{"compound": "amorphous In-Ga-Zn oxide (In:Ga:Zn = 4:1:1)", "system": "In atom (with a share of the trapped electrons; neighbours O at 2.05, 2.12 and 2.18 Å; nearest metal In at 2.81 Å; 3.8 Å from the defect) at interstitial H (charge -1; as a hydroxyl; nearest metals In at 2.6 Å, In at 2.6 Å, In at 2.7 Å, Ga at 3.1 Å and In at 3.1 Å)", "method": "HSE06 ΔSCF on r²SCAN geometries", "remark": "not checked against measurements; a learned potential made the glass; metals trap two of the electrons, and in HSE06 such forms are almost never as stable as charge +1; includes a lasting rearrangement of the glass; without the cell's charged background, about 0.2 eV higher per unit of positive charge", "core-level In 3d binding-energy shift (relative to its element's mean in the defect-free film) [eV]": 0.06}
{"compound": "zinc-blende indium phosphide", "space_group": "#216", "system": "O(P)–O(P) center, charge 0, atom: In with 2 O at 2.69 to 2.70 Å and 2 P at 2.74 Å, 2.7 Å from the defect", "method": "HSE06 ΔSCF on r²SCAN geometries", "remark": "such values missed their lab check, which had only other elements; one k-point can split like atoms by about 0.3 eV", "core-level In 3d binding-energy shift (relative to the perfect crystal) [eV]": -0.32}
{"compound": "indium zinc oxide (amorphous, 5 In per 1 Zn)", "system": "nearest metal to an H on metal at an O vacancy holding one H (charge -1; with two electrons trapped on metals)", "method": "LAK ΔSCF on r²SCAN geometries", "remark": "not checked against measurements; a learned potential made the glass; without the cell's charged background, about 0.2 eV higher per unit of positive charge; most sites may ionize in a larger cell; some sites aren't minima in HSE06; most sites are probably less stable than at charge +1", "core-level In 3d binding-energy shift (relative to its element's mean in the defect-free film, mean over 11 sites where that is In) [eV]": -0.06, "core-level In 3d binding-energy shift (relative to its element's mean in the defect-free film, lowest of 11 sites where that is In) [eV]": -0.69, "core-level In 3d binding-energy shift (relative to its element's mean in the defect-free film, highest of 11 sites where that is In) [eV]": 0.42, "core-level In 3d binding-energy shift (relative to its element's mean in the defect-free film, mean over the 7 sites where it's bonded to 4 O and 1 H) [eV]": 0.04, "core-level In 3d binding-energy shift (relative to its element's mean in the defect-free film, mean over the 3 sites where it's bonded to 5 O and 1 H) [eV]": -0.31}